We ran r²SCAN on Ti2AlN on O-terminated diamond(001) and found that its interface energy E_int is -6.88 J/m2.

When ZrPt3 on GaAs(001) is calculated with r2SCAN with HSE06 band edges (remark: this method failed its lab check), the Schottky barrier to the conduction band is 0.66 eV and the Schottky barrier to the valence band is 0.56 eV.

When crystalline Pb/HfO2 is calculated with r2SCAN with HSE06 band edges (remark: a learned potential made the glass; doubtful), the Schottky barrier to the valence band is 3.856 eV.

We ran r2SCAN+rVV10 with HSE06 band edges on a tetragonal Ta2Si(112) contact to orthorhombic Ca2Ge(100) (remark: this method failed a lab check: a barrier's change between two metals on one substrate) and found that its Schottky barrier to the conduction band is 0.36 eV and its Schottky barrier to the valence band is 0.34 eV.

We ran r2SCAN+rVV10 on tetragonal Nb4O5(100) with a body-centered cubic Mo(110) overlayer and found that its ideal work of separation is 3.83 J/m2, its shortest interatomic distance across the interface is 2.05 Å and its Φ(Mo) − Φ(Nb4O5) is 0.55 eV.

When 1L-In2Se3-tet/1L-HfSe3 is calculated with HSE06 with r2SCAN's spin-orbit shift, the calculated bandgap of HfSe3 is 1.053 eV and the calculated bandgap of In2Se3-tet is 1.504 eV.

We ran r2SCAN+rVV10 with HSE06 band edges on Ta(110) bonded to AlF3(01−12) and found that its Schottky barrier to the conduction band is 3.05 eV.

When tetragonal InGaP2(112) [zincblende (110)] on top of tetragonal Ga2AsP(112) [zincblende (110)], coincidence cell 2 is calculated with r2SCAN+rVV10 (remark: not checked against measurements), the VBM of InGaP2 relative to Ga2AsP is -0.13 eV and the CBM of InGaP2 relative to Ga2AsP is -0.14 eV.

We ran a dielectric-dependent hybrid with spin–orbit coupling on the junction between β-(AlxGa1−x)2O3 (x = 0.125) and β-AlxIn1−xGaO3 (x = 0.75), pseudomorphic on β-Al0.25Ga1.75O3(−201) (remark: this method failed a lab check: barrier for holes) and found that its VBM of β-Al0.25Ga1.75O3 relative to β-Al0.75In0.25GaO3 is -0.074 eV.

When orthorhombic Ba2ZnBi2(010) with a tetragonal AgYTe2(001) overlayer is calculated with r2SCAN+rVV10, the ideal work of separation is 0.68 J/m2, the shortest interatomic distance across the interface is 3.27 Å and the interface dipole is 1.10 eV.

When body-centered cubic Nb(111) with a rhombohedral Al2O3(0001) overlayer is calculated with r2SCAN+rVV10 (remark: this method missed its lab check), the out-of-plane static dielectric constant of the film is 11.3.

We ran r2SCAN+rVV10 on tetragonal Si3Ge(112) [diamond structure (110)] with a cubic InSb(110) overlayer and found that its ideal work of separation is 1.39 J/m2, its shortest interatomic distance across the interface is 2.56 Å and its interface dipole is -0.63 eV.

When the junction between MgS0.75Se0.125Te0.125 and AlxGa1−xAs (x = 0.3125), pseudomorphic on Ge(110) is calculated with HSE06 with spin–orbit coupling, the VBM of MgS0.75Se0.125Te0.125 relative to Al0.3125Ga0.6875As is -1.417 eV, the calculated bandgap of MgS0.75Se0.125Te0.125 is 3.278 eV and the calculated bandgap of Al0.3125Ga0.6875As is 1.719 eV.

When wurtz-stannite AgCd2GaS4(110) on top of o-Zr3N4(100) is calculated with r2SCAN+rVV10 with HSE06 band edges, the VBM of AgCd2GaS4 relative to Zr3N4 is -0.31 eV and the CBM of AgCd2GaS4 relative to Zr3N4 is -0.04 eV.

We ran r²SCAN on LaSn3 on ZnO(0001) and found that its interface energy E_int is -1.11 J/m2.

When rhombohedral NiTiO3(0001) with a bct In(101) overlayer is calculated with r2SCAN+rVV10, the shortest interatomic distance across the interface is 2.25 Å and the interface dipole is -0.20 eV.

When largely disordered Zr3Ir on amorphous Al2O3 with 2 O/nm² between them is calculated with r²SCAN (remark: a learned potential made the glass; this method failed its lab check), the eWF is 3.554 eV.

We ran r²SCAN on YRh5 on InGaP2(001) and found that its interface energy E_int is -1.34 J/m2.

When the junction between KTaO3 and LaAlxGa1−xO3 (x = 0.5), pseudomorphic on LaGaO3(001) is calculated with a dielectric-dependent hybrid with spin–orbit coupling (remark: this method failed a lab check: barrier for electrons), the CBM of LaAl0.5Ga0.5O3 relative to KTaO3 is 2.040 eV.

When rhombohedral RbLuO2(0001) with a hexagonal InN(10-10) overlayer is calculated with r2SCAN+rVV10, the ideal work of separation is 0.63 J/m2, the shortest interatomic distance across the interface is 3.13 Å and the interface dipole is 3.17 eV.

We ran r²SCAN on chlorine in an interstitial site at the Si0.5Ge0.5(001)/C49-TiSi2(010) interface (1.62×10¹⁴/cm²) (remark: a lone dopant may differ; an idealized interface; this method failed its lab check) and found that its energy of segregation to the interface from within Si0.5Ge0.5 is -3.17 eV, its E_interface − E_bulk(C49-TiSi2) of the dopant is -6.70 eV and its dopant partitioning energy, C49-TiSi2 relative to Si0.5Ge0.5 is 3.53 eV.

When ScRh on AlN(10-10) is calculated with r2SCAN with HSE06 band edges (remark: this method failed its lab check), the Schottky barrier to the conduction band is 2.00 eV and the Schottky barrier to the valence band is 3.61 eV.

When trigonal SrMg2Sb2(0001) with a hexagonal LiPd(10-11) overlayer is calculated with r2SCAN+rVV10, the shortest interatomic distance across the interface is 2.53 Å and the interface dipole is 0.60 eV.

We ran r2SCAN with hybrid band edges on the Al0.9Mg0.1O1.45/SiGe heterojunction (remark: a learned potential made the glass; this method failed its lab check) and found that its conduction band offset (CBO, barrier for electrons) is 1.833 eV and its valence band offset (VBO, barrier for holes) is 4.37 eV.

We ran HSE06 with spin–orbit coupling on the junction between AlP1−xSbx (x = 0.3125) and Ge, pseudomorphic on Ge(110) (remark: this method failed a lab check: barrier for electrons) and found that its CBM of Ge relative to AlP0.6875Sb0.3125 is 0.181 eV.

When the HfO1.22N0.52/single-layer MoS2 heterojunction is calculated with r²SCAN (remark: a learned potential made the glass; this method failed its lab check), the ρ (insulator) is 9.632 g/cm³ and the optical permittivity of the dielectric is 5.165.

When Fm-3m LaN(100) on Pa-3 PtAs2(100) is calculated with r2SCAN+rVV10, the ideal work of separation is 1.22 J/m2, the shortest interatomic distance across the interface is 1.89 Å and the interface dipole is -2.62 eV.

When the La0.7Si0.3O1.65/single-layer MoSe2 heterojunction is calculated with r²SCAN (remark: a learned potential made the glass; this method failed its lab check), the ρ (insulator) is 5.313 g/cm³ and the optical permittivity of the dielectric is 3.626.

When Sb substituting for Si at the sevenfold-coordinated CoSi2(001)/Si(001) interface (1.69×10¹⁴/cm²) is calculated with r²SCAN (remark: a nearly equal site gives another shift; an idealized interface; this method failed its lab check), the n-type Schottky barrier height is 0.44 eV and the hole Schottky barrier height is 0.33 eV.

We ran r2SCAN+rVV10 with HSE06 band edges on 1L-ZrNCl/1L-MoxW1−xTe2 (x = 0.25) (remark: unreliable, as it has next to no gap) and found that its CBM of ZrNCl relative to Mo0.25W0.75Te2 is -0.984 eV.

We ran r2SCAN+rVV10 with HSE06 band edges on monolayer MoTe2 on TiN(100) (remark: this method failed a lab check: a barrier's change between two contacts, against spectra) and found that its Schottky barrier to the conduction band is 0.198 eV and its Schottky barrier to the valence band is 1.178 eV.

We ran dielectric-dependent PBE0 on the Ta0.9Hf0.1O2.45/GaN heterojunction (remark: a learned potential made the glass) and found that its calculated energy gap of the insulator is 5.625 eV.